Si5C2Ge3(100) slab (space group No. 119), 3.6 Å film by r²SCAN -> VBM depth below vacuum 4.53 eV
Au2Ag5PdIn2 (space group No. 6) by PBEsol -> DOS within ~0.4 eV of E_F 0.302 states/eV per atom, mixing enthalpy with respect to R3m AuAg3In and R3m AuPd3In -21.11 meV/atom
Hf2ZrTiCl16 (space group No. 1) by LDA (remark: doubtful: it includes the strain energy of another functional's geometry) -> formation enthalpy -1.96 eV/atom
barium antimonate (space group No. 162), neutral antimony-site vacancy, 27-atom cell by PBEsol -> average displacement of first-nearest-neighbor atoms away from the defect site 0.184 angstrom, maximum displacement of a host atom from its unrelaxed position 0.270 angstrom
ZrTa5C6 (space group No. 164), boron dopant on a carbon site (site 1 of 3), 1 in 24 by PET-OMAD-S (machine-learned potential) -> ΔE_sub 0.14 eV
Mo2SSe2Te (space group No. 11), free-standing 2D crystal, 1 layer by HSE06@PBE -> calculated direct gap E_g,dir 1.882 eV
wurtzite indium phosphide(10-10) slab (space group No. 186), 3.6 Å film by r²SCAN (remark: doubtful: it includes the strain energy of another functional's geometry) -> surface formation energy 0.51 J/m^2 [measured: InP (F-43m): surface energy = 0.86 J/m² ((110) face, fracture surface energy)]
In2GaB3N3P3 (space group P31m), neutral Ga-on-In antisite, 36-atom cell by PBE -> calculated ε(lowest unoccupied) − ε(highest occupied) 0.039 eV